Simulation summary

According to DFT-PBE, Ba3HfTi2O9 (P4/mmm) has a formation energy of -3.2 eV/atom.
According to revPBE, Al8Ni2PtRu (C2) has a formation energy of -0.5 eV/atom.
According to MACE-MPA-0 (machine-learned potential), TiTa5Ru6 (P2/m) has a formation energy of -0.4 eV/atom.
At the DFT-PBE level, Ni2V (I4/mmm) shows a formation energy of -0.2 eV/atom.
According to DFT (LDA), MoSSe (P3m1) (remark: doubtful: it includes the strain energy of another functional's geometry) has a formation energy of -0.9 eV/atom.
At the DFT-PBEsol level, Ni2Pd2GeSi3 (Pm) shows a formation energy of -0.5 eV/atom.
According to PET-OMAD-S (machine-learned potential), BiAlPd4Y4 (P4/m) has a formation energy of -0.9 eV/atom.
At the DFT-r2SCAN level, ordered NiGe0.25Si0.75 (Pm) (remark: doubtful: it includes the strain energy of another functional's geometry) shows a formation energy of -0.4 eV/atom.